[detailed balance with unit sticking on rev-vdW-DF2] MeCpH adsorbed on Hf/N-terminated HfN(100), MeCpH: 1-methylcyclopentadiene (remark: this method missed its lab check on binding energies): log10 of the desorption rate constant in s⁻¹ (200 °C) = 0.7, log10 of the desorption rate constant in s⁻¹ (300 °C) = 3.8, log10 of the desorption rate constant in s⁻¹ (400 °C) = 5.9